Calculated properties

At the GAM level, RuPt (space group P4/mmm) (remark: without LO-TO splitting) shows an ω$_{max}$(Γ) of 212 cm-1.
At the PBEsol level, zinc-blende magnesium telluride ((001) in-plane biaxial strain of +1.6%) (remark: without LO-TO splitting) shows an ω$_{max}$(Γ) of 238 cm-1. In the lab, unstrained MgTe (phase not stated) shows a zone-centre TO phonon of 235 cm⁻¹ (300 K, Raman spectroscopy).
According to HSE06, Bi$_{3}$AuIn$_{2}$ (space group Cm, #8) (remark: without LO-TO splitting) has an ω$_{max}$(Γ) of 127 cm-1.
At the r2SCAN level, ScIr2Ga2 (space group I4/mmm) (on the lattice of LaIr2Ga2) (remark: without LO-TO splitting) shows an ω$_{max}$(Γ) of 231 cm-1.
At the r2SCAN level, Ni$_{5}$Ta (space group P-62m, #189) ([0001] axis strained uniaxially by -4.5%) (remark: without LO-TO splitting) shows an ω$_{max}$(Γ) of 342 cm-1.
At the SevenNet-0 (machine-learned potential) level, AlSr$_{2}$O$_{3}$H (space group I4mm, #107) (remark: without LO-TO splitting) shows an ω$_{max}$(Γ) of 1137 cm-1.
According to SevenNet-l3i5 (machine-learned potential), Pt$_{4}$MoW (space group P4/mmm, #123) ([001] axis strained uniaxially by +1.6%) (remark: without LO-TO splitting) has an ω$_{max}$(Γ) of 209 cm-1.
At the optB88-vdW level, IrNbSi (space group F-43m, #216) (constrained to the NbIrGe lattice) (remark: without LO-TO splitting) shows an ω$_{max}$(Γ) of 251 cm-1.